[HSEsol] wurtzite ZnO (P63mc), Bi atom occupying a Zn lattice site, ground-state configuration in each charge state (remark: not checked against measurements): lowest principal value of the elastic dipole (positive if it expands the crystal) (charge +3, Fermi level at the valence band top) = 17.0 eV, middle principal value of the elastic dipole (positive if it expands the crystal) (charge +3, Fermi level at the valence band top) = 24.4 eV, highest principal value of the elastic dipole (positive if it expands the crystal) (charge +3, Fermi level at the valence band top) = 24.4 eV